{"formula": "Zn4Pb3SiAs8", "sg": "C2", "xc": "hybrid DFT (HSE06)", "remark": "doubtful: it includes the strain energy of another functional's geometry", "ΔE_f [eV/atom]": -0.1}
{"formula": "DyPdCu3Au", "sg": "R3m", "xc": "GAM", "remark": "doubtful: it includes the strain energy of another functional's geometry", "ΔE_f [eV/atom]": -0.2}